Simulation summary

Within r2SCAN with HSE06 band edges, Hf_i in Ca6HfO8 in Fm-3m (remark: further charges may be stable) is found to have an unpaired-spin count for q = +4 of 0.00, an unpaired-spin count for q = +3 of 1, an unpaired-spin count for q = +1 of 3, an unpaired-spin count for q = -1 of 1 and an unpaired-spin count for q = -2 of 0.00.

A statistically disordered mixed crystal of AgGa0.367In0.633O2 in R-3m was studied in DFT-HSE06, where its calculated bandgap energy equals 1.71 eV.

Bi_i in AcBi3S6 in P21/m was studied in DFT-HSE06 (remark: further charges may be stable), where its transition level ε(3+/+) measured from the VBM equals 1.53 eV, its transition level ε(3+/+) measured down from the CBM equals 0.51 eV, its transition level ε(+/0) measured from the VBM equals 2.04 eV and its transition level ε(+/0) measured down from the CBM equals 0.00 eV.

Within r2SCAN with HSE06 band edges, N_O in calcium indium oxide in Fd-3m is found to have a luminescence band width at 300 K for capture of a hole by the defect with charge -1 of 0.54 eV.